Y₄Cu₂AuSb₈ in P4̄m2 was studied in r2SCAN+rVV10, where its magnetic moment per atom equals 0.00 μB/atom.
Within r2SCAN meta-GGA, SrTa₂Ir₂ in I4/mmm is found to have a magnetic moment per atom of 0.00 μB/atom.
Rb₃Au₃As₂ in R3̄m was studied in r2SCAN meta-GGA, where its magnetic moment per atom equals 0.00 μB/atom.
Within r2SCAN meta-GGA, Sr3MnTi2O9 in P-3m1 is found to have a magnetic moment per atom of 0.00 μB/atom.
MgSi₂₃ in Pm3̄n was studied in r2SCAN meta-GGA, where its magnetic moment per atom equals 0.00 μB/atom.
Within r2SCAN+rVV10, SrHgIn₃ in I4mm is found to have a magnetic moment per atom of 0.00 μB/atom.
Sc₃NiGe₃ in C2/m was studied in r2SCAN meta-GGA, where its magnetic moment per atom equals 0.00 μB/atom.
Within r2SCAN meta-GGA, HfCuGa in P6₃mc is found to have a magnetic moment per atom of 0.00 μB/atom.
Ba₂₄Sr₇MgO₃₂ in R3m was studied in r2SCAN0, where its magnetic moment per atom equals 0.00 μB/atom.
Within r2SCAN meta-GGA, MgTi₂Ir₃ in P3̄m1 (remark: the magnetic order is undecided) is found to have a magnetic moment per atom of 0.12 μB/atom.
Within r2SCAN+rVV10, K₃ScSi₂O₇ in P6₃/mmc is found to have a magnetic moment per atom of 0.00 μB/atom.
Within r2SCAN meta-GGA, TbMoO4Cl in C2/m (remark: 4f moments left out) is found to have a magnetic moment per atom of 0.00 μB/atom.
Within r2SCAN meta-GGA, Ca2ZnGe in P21/m is found to have a magnetic moment per atom of 0.00 μB/atom.
Within r2SCAN meta-GGA, La3Mg4Sn4 in Immm is found to have a magnetic moment per atom of 0.06 μB/atom.
Within r2SCAN+rVV10, CsAuTe in Pmma is found to have a magnetic moment per atom of 0.00 μB/atom.
Within r2SCAN meta-GGA, Na₃PtIn₃O₈ in C2/m is found to have a magnetic moment per atom of 0.00 μB/atom.
Within r2SCAN meta-GGA, La₂Ni₂Si in Immm is found to have a magnetic moment per atom of 0.00 μB/atom.
Within r2SCAN+rVV10, K₂CuSb in Cmcm is found to have a magnetic moment per atom of 0.00 μB/atom.
Ho₂Ni₂Al in Immm was studied in r2SCAN meta-GGA (remark: 4f moments left out), where its magnetic moment per atom equals 0.00 μB/atom.
Mg₁₅In₈SnP₈N₃₂ in P1 was studied in r2SCANh, where its magnetic moment per atom equals 0.00 μB/atom.
YC in C2/m was studied in r2SCAN meta-GGA (remark: the magnetic order is undecided), where its magnetic moment per atom equals 0.09 μB/atom.
Co₁₆Ru₄₇Hg in Cm was studied in r2SCAN meta-GGA, where its magnetic moment per atom equals 0.00 μB/atom.
Within HSE06 hybrid DFT, AgMg₂InSe₄ in Pmn2₁ is found to have a magnetic moment per atom of 0.00 μB/atom.
RbHgBr₃ in C2/c was studied in r2SCAN+rVV10, where its magnetic moment per atom equals 0.00 μB/atom.
Within r2SCAN+U+rVV10, MnCrO₃(SeO₃) in P2₁ is found to have a magnetic moment per atom of 0.00 μB/atom.
Within r2SCAN meta-GGA, La₂₈Pd₁₁Ga in Cm (remark: the magnetic order is undecided) is found to have a magnetic moment per atom of 0.01 μB/atom.
Within r2SCAN meta-GGA, MgHg2Cd2Te5 in I-4m2 is found to have a magnetic moment per atom of 0.00 μB/atom.
Co5Sn7 in I4mm was studied in r2SCAN meta-GGA, where its magnetic moment per atom equals 0.00 μB/atom.
Within r2SCAN meta-GGA, VFe₁₄Ge in Cmmm is found to have a magnetic moment per atom of 2.12 μB/atom.
SrThP₂ in P6₃/mmc was studied in r2SCAN meta-GGA, where its magnetic moment per atom equals 0.00 μB/atom.
calcite-type ScBO₃ was studied in r2SCAN+rVV10, where its magnetic moment per atom equals 0.00 μB/atom.
α-AgGaO₂ was studied in r2SCAN+rVV10, where its magnetic moment per atom equals 0.00 μB/atom.